r2SCAN run on Y2Cu16Zn in R3m finished: field gradient Vzz (Zn) = 1.10 ×10²¹ V/m², field gradient's asymmetry (Zn) = 0.00, quadrupole coupling size (Zn) = 3.24 MHz, highest NQR line (Zn) = 0.972 MHz
r2SCAN run on KPdSn in C2/m, 119Sn Mössbauer spectrum finished: isomer shift against CaSnO3 or SnO2 (Sn) = 2.00 mm/s, quadrupole splitting (Sn) = -0.50 mm/s, field gradient Vzz (Sn) = 5.93 ×10²¹ V/m², field gradient's asymmetry (Sn) = 0.40